Computed values

According to PBEsol with spin–orbit coupling + Boltzmann transport, fcc Ir(110) roughened by a half-monolayer strip of its own atoms between two straight steps (step spacing ≈ 15.4 Å, surface cell area 84 Å²) (remark: the same calculation in r2SCAN missed its lab check) has a fraction of drift momentum lost in surface scattering, 1 - p (0 if specular) of 0.663, a Δρ·d per surface, thick-film limit, averaged over current directions of 4.87 μΩ cm nm, a thickness times the resistivity added by one surface of a thick film, for [11̄0] current running along the steps of 3.16 μΩ cm nm and a size-effect resistivity increase × thickness for one surface (thick film, J ∥ [001], J ⊥ steps) of 6.58 μΩ cm nm.

According to harmonic transition-state theory on optB88-vdW//rev-vdW-DF2, the reaction cyclo[C(CHCH3)CCHCHCH]* → cyclo[C(CCH3)CCHCHCH]* + H* on Ni/Si-terminated NiSi(111) (remark: the same calculation in rev-vdW-DF2 missed its lab check on barriers) has a base-10 logarithm of the forward reaction rate constant in s⁻¹ at 200 °C of 3.5, a base-10 logarithm of the forward reaction rate constant in s⁻¹ at 300 °C of 5.4, a base-10 logarithm of the forward reaction rate constant in s⁻¹ at 400 °C of 6.7 and a log10 of the reverse rate constant in s⁻¹ at 300 °C, per site at unit coverages of 5.1.

At the RPBE on rescaled PBEsol geometries level, cubic Co (cobalt) in #225 (remark: not checked against measurements) shows an area-normalized bulk ballistic conductance G_bal/A along [100] at room temperature of 1.64 ×10¹⁵ S/m².

At the r²SCAN level, tetragonal WSi₂ (tungsten disilicide) in #139 (C11b crystal, stretched in the [110] direction, cell otherwise free to relax) shows a transverse strain ε_⊥ orthogonal to [001] and the load under an applied tensile strain of 1% of -0.1 %, a transverse strain ε_⊥ orthogonal to [001] and the load under an applied tensile strain of 2.5% of -0.3 %, a transverse strain ε_⊥ orthogonal to [001] and the load under an applied tensile strain of 5% of -0.5 %, a transverse strain ε_⊥ orthogonal to [001] and the load under an applied tensile strain of 7.5% of -0.8 % and a transverse strain ε_⊥ orthogonal to [001] and the load under an applied tensile strain of 10% of -1.0 %.

At the scalar-relativistic CCSD(T) level, an isolated pair of neutral Ru and Pd atoms (lowest electronic state found, head-on collision, by centre-of-mass energy) (remark: not checked against measurements; less sure, as one determinant describes the pair poorly) shows a closest-approach distance at 1 eV of 1.861 Å, a closest-approach distance at 3 eV of 1.774 Å and a closest-approach distance at 10 eV of 1.595 Å.

According to transition-state theory on r2SCAN+rVV10, tetrakis(dimethylamido)hafnium adsorbed on a full inhibitor layer of diethyl sulfide (bound by Et2S → C2H5S* + C2H5*; 2.5 per nm²), less one molecule per cell, on bare Ru(0001) (1.57 nm² cell) (remark: not checked against measurements; with estimated vibrations) has a molecular desorption activation energy from the local Arrhenius slope at 250 °C of 1.15 eV, a log10(A_des / s⁻¹) for molecular desorption at 250 °C of 19.1, a log10 of the molecular desorption rate constant in s⁻¹ at 150 °C of 5.3, a log10 of the molecular desorption rate constant in s⁻¹ at 250 °C of 8.0 and a log10 of the molecular desorption rate constant in s⁻¹ at 350 °C of 9.8.

According to rev-vdW-DF2, CH₃C(CH)OH* → CH₃C(CH)O* + H* on Cu(111) (remark: not checked against measurements) has a ΔE_r (each adsorbed species calculated separately) of -0.12 eV.

At the rev-vdW-DF2 level, dissociation of adsorbed CNH₂ into CNH* and H* on Si-terminated t-MoSi₂(112) (tetragonal) shows a d(N–H) at the transition state for the bond being cleaved of 1.47 Å, a magnitude of the imaginary frequency at the transition state in the rigid-slab approximation of 1303 cm-1, a Q_ads^TS (Bader, net) of -1.00 e and a ΔZPE‡ (forward) of -0.19 eV.

According to PW6B95-D3(BJ)//ωB97X-D3(BJ), the gas-phase oxidative addition Ir(acac) + CH3CH2I → Ir(C2H5)(acac)I (acac: acetylacetonate) (remark: the same calculation in ωB97M-V missed its lab check on transition metals' reaction enthalpies) has a H(products) − H(reactants) at 298 K of -345.1 kJ/mol.

According to r2SCAN+rVV10, reconstructed hydroxylated hexagonal La₂O₃(0001) with OH groups after adsorption of 0.8 HF/nm² (in-plane supercell area: 1.20 nm2) (remark: a rebuilt layer, which a real surface needn't reach) has a shift of the vacuum level from the unmodified surface, relative to the potential deep in the slab of 0.09 eV.

At the transition-state theory on optB88-vdW//r2SCAN+rVV10 level, tetraisopropoxohafnium adsorbed on wurtzite-structure (B4) CoO(0001) with 5.7 bridging OH per nm², standing in for the native oxide of cobalt (1.40 nm² periodic slab model) (remark: not checked against measurements; includes a rearrangement of the surface; this method nearly closes the oxide's gap) shows a molecular desorption activation energy from the local Arrhenius slope at 250 °C of 2.84 eV, a log10 of the molecular desorption rate constant in s⁻¹ at 150 °C of -11.6, a log10 of the molecular desorption rate constant in s⁻¹ at 250 °C of -5.1, a log10 of the molecular desorption rate constant in s⁻¹ at 350 °C of -0.7 and a log10 of the molecular desorption rate constant in s⁻¹ at 450 °C of 2.4.

According to r²SCAN, an O atom (bonded to 1 In and 3 Zn; 3.20 Å from the defect) at interstitial H (charge -1; as H on metal; nearest metals Zn at 1.6 Å, Zn at 1.8 Å, In at 2.2 Å, Zn at 2.6 Å and Zn at 3.4 Å) in In-Zn-O in the amorphous phase (In:Zn at. ratio 1:3) (remark: not checked against measurements; a learned potential made the glass; usually not the lowest form at this charge; includes a lasting rearrangement of the glass; without the cell's charged background, about 0.2 eV higher per unit of positive charge; with the core hole its sign may differ) has an O 1s binding energy shift in the initial-state approximation, relative to the O mean in the pristine film of 0.51 eV and an initial-state oxygen 1s core-electron binding energy minus that of the same atom without the defect of 0.05 eV.